DFT results

We ran hybrid DFT (HSE06) on RbKZrCl6 (space group I-4) and found that its computed band gap is 5.10 eV.
We ran PBEsol+DMFT on a film, in (010) orientation, of Ag<sub>2</sub>PdF<sub>4</sub> (~9 Å thick, indexed on the ordered crystal's axes, outermost F replaced by H) and found that its computed band gap is 0.79 eV.
When a film, in (001) orientation, of Nb<sub>2</sub>Cu (approximately 9 Å thick, with Zr on the outermost Nb sites) is calculated with hybrid DFT (HSE06), the computed band gap is 0.00 eV.
When the MgNiSn<sub>2</sub> (100) surface (space group Cmmm) (4.6 Å thick film) is calculated with DFT-PBEsol, the computed band gap is 0.00 eV.
We ran hybrid DFT (HSE06) on the (100) surface of CaTiN2 (space group Pmmn) (3.6 Å film) and found that its computed band gap is 2.54 eV.
We ran PBEsol+D3 on the In<sub>3</sub>GaPAs<sub>3</sub> (010) surface (space group Cm) (8.4 Å thick film) and found that its computed band gap is 1.12 eV.
We ran TM on Sc2V3O8 (space group C2/m) and found that its computed band gap is 0.00 eV.
We ran HISS on the Ba<sub>3</sub>MgGe<sub>2</sub> (100) surface (space group Ibam) (11.5 Å thick film) and found that its computed band gap is 0.00 eV.
We ran hybrid DFT (HSE06) on Ga<sub>3</sub>Al<sub>2</sub>N<sub>2</sub>P<sub>3</sub> (space group I-4m2) and found that its computed band gap is 0.82 eV.
We ran hybrid DFT (HSE06) on the CrZrTaC<sub>3</sub> (010) surface (space group Imm2) (6.7 Å thick film) and found that its computed band gap is 0.00 eV.
We ran DFT-PBEsol on the (001) surface of LaRuSn (space group C2/m) (9.9 Å film) and found that its computed band gap is 0.00 eV.
We ran HSE12 on the AgPb<sub>2</sub>ClBr<sub>4</sub> (100) surface (space group C2/m) (11.9 Å thick film) and found that its computed band gap is 3.37 eV.